Calculated properties

Crystal	Symmetry	System	Method	Remark	Result
InN (indium nitride)	-	substitutional Bi impurity at the In site	r²SCAN with HSE06 band edges	a further charge may be stable; this method missed its lab check	highest stable charge 2 e; lowest stable charge 1 e
MgZnSe2	P-4m2	As on Se's site, an ordered alloy	DFT-HSE06	a charge may not be stable; a further charge may be stable; not checked against measurements	highest stable charge 4 e
CdTe (cadmium telluride)	-	Li interstitial	DFT-HSE06	a lower state may be missing; this method missed its lab check	highest stable charge 1 e; lowest stable charge 0.00 e
ZrSiO4	I41/amd	Sb on Si's site	r²SCAN with HSE06 band edges	a further charge may be stable; this method missed its lab check	highest stable charge 1 e; lowest stable charge -1 e
ordered Ga0.875Al0.125As	F-43m, #216	substitutional S impurity at the As site, ordered-alloy host, Wyckoff position 16e, coordinated by 1 Al and 3 Ga (mean bond length 2.45 Å)	r²SCAN with HSE06 band edges	this method missed its lab check	highest stable charge 1 e; lowest stable charge 0.00 e
ordered Hf0.5Zr0.5O2	P21, #4	substitutional Zn impurity at the Hf site, alloy with an ordered atomic arrangement	DD-RSH-CAM	-	highest stable charge 2 e; lowest stable charge -2 e
C-type Dy2O3	-	Ti interstitial	DD-RSH-CAM	a lower state may be missing; a further charge may be stable; this method missed its lab check	highest stable charge 4 e; lowest stable charge -2 e
galena (PbS)	-	substitutional P impurity at the Pb site	r²SCAN+rVV10 with HSE06 band edges	this method missed its lab check	highest stable charge 1 e; lowest stable charge 0.00 e
rhombohedral YOF	R-3m	Cd on Y's site	DFT-HSE06	a further charge may be stable; not checked against measurements	highest stable charge 1 e
Ga3AlP4	P-43m	interstitial Li, an ordered alloy	DD-RSH-CAM	a lower state may be missing; this method missed its lab check	highest stable charge 1 e; lowest stable charge 0.00 e
zinc-blende AlP	F-43m	I on P's site	r²SCAN with HSE06 band edges	a further charge may be stable	highest stable charge 2 e; lowest stable charge 0.00 e
cubic Sc2O3	-	substitutional K impurity at the Sc site, substitutional site 8a, coordination number 6 with O ligands, mean bond length at the site 2.12 Å	DFT-HSE06	-	highest stable charge 2 e; lowest stable charge -2 e
Al7BN8	Cm	interstitial Si, an ordered alloy	DD-RSH-CAM	a lower state may be missing; the guest may have taken a host atom's site; this method missed its lab check	highest stable charge 4 e
γ-InSe	-	Pt interstitial	DD-RSH-CAM	a lower state may be missing; this method missed its lab check	highest stable charge 1 e; lowest stable charge 0.00 e
GaAl3P4	P-43m	Ni on Al's site, an ordered alloy	r²SCAN with HSE06 band edges	a charge may not be stable; this method missed its lab check	highest stable charge 1 e; lowest stable charge -2 e
BN	F-43m	vanadium (V, which isn't a vacancy) on B's site	DFT-HSE06	a charge may not be stable; this method missed its lab check	highest stable charge 2 e
ferroelectric TaLiO3	-	substitutional Au impurity at the Li site	DD-RSH-CAM	a further charge may be stable	highest stable charge 4 e; lowest stable charge 0.00 e
MgZnO2	Pmc21	interstitial Ar, an ordered alloy	DFT-HSE06	the carriers may be the host's own; a lower state may be missing; the guest may have taken a host atom's site; this method missed its lab check	highest stable charge 2 e
ordered In0.25Al0.75As	P-43m, #215	substitutional Pd impurity at the Al site, alloy with an ordered atomic arrangement	DD-RSH-CAM	-	highest stable charge 1 e; lowest stable charge -2 e
2H-MoTe2	-	substitutional Li impurity at the Mo site	r²SCAN+rVV10 with HSE06 band edges	a charge may not be stable	highest stable charge 1 e; lowest stable charge -3 e
stibnite Sb2S3	-	substitutional Ga impurity at the Sb site, 4c site, 5-fold coordinated by sulfur, average site–S distance 2.70 Å	DFT-HSE06	a further charge may be stable; a charge may not be stable	highest stable charge 0.00 e
cristobalite-like GeSe2	I-42d, #122	substitutional Ni impurity at the Ge site	DD-RSH-CAM	a further charge may be stable; this method missed its lab check	highest stable charge 1 e; lowest stable charge -2 e
As2Se3	C2/m, #12	substitutional Au impurity at the As site, 4i Wyckoff site, 3 Se neighbours, mean distance 2.47 Å	DFT-HSE06	a lower state may be missing; a charge may not be stable; this method missed its lab check	highest stable charge 2 e
ordered AlSb0.5As0.5	P-4m2, #115	substitutional Br impurity at the As site, alloy with an ordered atomic arrangement	DFT-HSE06	a further charge may be stable	highest stable charge 2 e; lowest stable charge 0.00 e